First-principles data

formula & case & method & remark & dissociation energy (T = 0 K) [eV] \\
\hline
gas-phase dissociation MgCl(OtBu)⁺ → MgCl⁺ + OtBu & - & ωB97M-V//ωB97X-D3(BJ) & not checked against measurements & 2.79 \\
gas-phase dissociation CH2SiMe3⁺ (rearranged) → SiMe3 + CH2⁺ & parent molecule: trimethylsilylmethyl radical & ωB97M-V//ωB97X-D3(BJ) & not checked against measurements & 8.36 \\